According to a mean-field microkinetic model on optB88-vdW//rev-vdW-DF2 (worse than guessing on published processes), Rh thermal ALD on Rh(111) (precursor: Rh(C5H4Et)(CO)2, reactant: HCHO) (doses: 10 Pa for 2 s then 100 Pa for 10 s, with 5 s purges) (remark: this model missed its lab check; the model has no sink for the precursor's carbon, so any that stays limits growth; self-limited growth, with solid C favoured) has a net Rh growth per cycle (200 °C) of 0.18 atoms/nm².
According to r²SCAN ΔSCF on r²SCAN+rVV10 geometries, a C atom (bonded to 3 H and C; one of 4 alike) of intact adsorbed SiH2(NEt2)2 on bare Ru(0001) (coverage 0.63 per nm²) (remark: its lab check passed, but had no case like this; at best metastable, as a reacted form is lower) has a core-level C 1s binding energy (from the Fermi level, calibrated to one measured line) of 284.19 eV.
At the ωB97M-V//r²SCAN+rVV10 level, the reaction O-SbBr2* + H2O → O-SbBr(OH)* + HBr (co-reactant's ligand exchange; following O-H* + SbBr3 → O-SbBr2* + HBr; the grafted Sb is bonded to one O of the surface) on α-cristobalite SiO2(101) with 4.9 single silanols per nm² (1.63 nm² cell) (remark: not checked against measurements) shows an adsorption energy before reaction (negative if bound) of -0.67 eV, a reaction energy (from the separated reactants to the separated products) of 0.54 eV, a reaction energy (from the separated reactants to the adsorbed products, before desorption) of 0.27 eV and a desorption energy of the gaseous product of 0.27 eV.
According to PBE0-D3(BJ)//ωB97X-D3(BJ), the gas-phase dissociative ionization e⁻ + V(O)Et3 → VEt3 + O⁺ + 2 e⁻ (remark: not checked against measurements) has a thermochemical threshold energy at 0 K of 20.08 eV.